Simulation summary

| Formula | Space group | Case | Functional | Remark | Result |
|---|---|---|---|---|---|
| alpha-quartz SiO₂ | P3₂21, #154 | Mg(Si)–Cuᵢ complex, charge -1, atom: Mg with 4 O at 1.85 to 1.95 Å, part of the defect | r²SCAN | - | Mg Bader charge q (ground state) 1.67 e |
| aqueous reaction Si(OH)3(N(CH3)(SiH3)) + H3PO4 → SiH3(NHCH3) + Si(OH)3(OP(O)(OH)2) | - | undissociated molecules at 1 mol/L in pure water, no explicit solvent | DLPNO-CCSD(T)/CBS//B3LYP-D4 plus ωB97M-V/SMD solvation | checked against only a few measurements | free energy of reaction ΔGr (T = 25 °C) -37.5 kJ/mol |
| oxygen volume diffusion in crystalline fcc silver | - | - | r²SCAN | this method missed its lab check | relative energy of substitutional O, referenced to the most stable O state there 0.38 eV; energy difference between interstitial O and the most stable state of O there 0.00 eV |
| gas-phase dissociation ScCp2(SiH3)⁻ → ScCp2 + SiH3⁻ | - | - | ωB97M-V//ωB97X-D3(BJ) | not checked against measurements | ΔE_diss(0 K) 1.78 eV |
| protolytic elimination of HF from WH₂(O)F₂ + H₂ to form WH₃(O)F in the gas phase | - | - | CCSD(T)//ωB97X-D3(BJ) | the same calculation in ωB97M-V missed its lab check on transition metals' reaction enthalpies | ΔH of reaction at 298 K 72.5 kJ/mol |
| beta-Si₃N₄ | - | Mg(Si)–Si(N) complex, on the N site with 3 Si neighbours at a mean 1.74 Å, net spin 0 μB at charge -1 and 1 μB at charge -2, in a metastable form at charge -1 | HSE06 | such energies were too low in their lab check | vertical emission energy for recombination of a conduction band electron with the defect in charge state -1 0.36 eV; E_opt (vertical), electron photoionization to the conduction band from charge -2 2.98 eV; vertical emission energy for radiative hole capture at charge state -2 2.78 eV; E_opt (vertical), hole photoionization to the valence band from charge -1 5.41 eV |
| AlN (10-10) facet with one Al–NH₂ bond per top Al and one N–H bond per top N | - | reaction N-H* + Ti(OiPr)4 → N-Ti(OiPr)3* + iPrOH (first ligand exchange), 0.93 nm² cell | r2SCAN+rVV10 | - | highest occupied level of the slab relative to the vacuum level before the reaction -5.28 eV; pre-reaction slab LUMO (vs. vacuum) -1.14 eV; highest occupied level of the slab relative to the vacuum level after the reaction and removal of any gaseous product -5.56 eV; E_LUMO of the reacted slab vs. vacuum (any gas-phase product removed) -1.59 eV |
| single hydrogen atom on an unsupported h-BN monolayer missing one boron atom | - | - | HSE06-D3(BJ) on r2SCAN+rVV10 geometries | barely checked against measurements | atomic binding energy at the strongest binding site (free-atom reference, exothermic positive) 5.15 eV; deepest-site binding energy relative to ½ H₂ (negative if favourable) -2.89 eV; energy of the deepest site relative to adsorption on the pristine sheet -5.12 eV |